Computed values

Q: What does r2SCAN+U shifted to the HSE06 gap give for Cd2FeSbO6 (R3)?
A: The real part of the refractive index at 589 nm with the electric field perpendicular to c is 2.14 and the n_c(589 nm) is 2.08.

Task: estimate the r2SCAN shifted to the HSE06 gap result for K3Ca2TcO6 (#12).
Answer: n_b(589 nm) 0.08, refractive index at 589 nm in a direction 16° from the a axis 1.78 and index of refraction at 589 nm for light polarized 34° from the c-axis 1.98

Q: What does r2SCAN+rVV10 shifted to the HSE06 gap give for Pr3CCl5 (#15)?
A: The refractive index at 589 nm in a direction 34° from the a axis is 2.20, the n_b(589 nm) is 2.30 and the index of refraction at 589 nm for light polarized 27° from the c-axis is 2.33.

Q: What does r2SCAN+rVV10 shifted to the HSE06 gap give for LuNb6Cl18 (#148)?
A: The real part of the refractive index at 589 nm with the electric field perpendicular to c is 2.60 and the n_c(589 nm) is 2.61.